First-principles data

| Formula | Case | Method | Remark | Result |
|---|---|---|---|---|
| amorphous InGaZnO4 | O atom (bonded to 3 In and 1 Zn; 2.61 Å from the defect) at an O vacancy holding two H (charge +2; as one H on metal and a hydroxyl; the missing O was bonded to 3 In and 1 Zn; nearest metals Zn at 1.7 Å, In at 2.2 Å, In at 2.3 Å, In at 2.5 Å and Zn at 3.0 Å) | LAK on r²SCAN geometries | such values missed their lab check; a learned potential made the glass | C_Q(¹⁷O) 1.32 MHz |
| amorphous In2O3 | O atom (bonded to 3 In; 3.34 Å from the defect) at an O vacancy (charge +2; the missing O was bonded to 3 In; nearest metals In at 2.2 Å, In at 2.6 Å, In at 2.7 Å, In at 3.4 Å and In at 3.7 Å) | HSE06 on r²SCAN geometries | such values missed their lab check; a learned potential made the glass; includes a lasting rearrangement of the glass | C_Q(¹⁷O) 4.76 MHz |
| amorphous phase of In-Ga-Zn-O with 1:3:6 cation stoichiometry | O atom (bonded to 2 Ga and 2 Zn; 2.50 Å from the defect) at an O vacancy holding one H (charge -1; as H on metal; the missing O was bonded to 2 Ga and 2 Zn; nearest metals Ga at 1.8 Å, Ga at 2.2 Å, Zn at 2.4 Å, Zn at 2.6 Å and Zn at 2.9 Å) | DFT-r2SCAN | such values missed their lab check; a learned potential made the glass; metals trap two of the electrons, and in HSE06 such forms are almost never as stable as charge +1 | C_Q(¹⁷O) 2.43 MHz; η (EFG) 0.88 |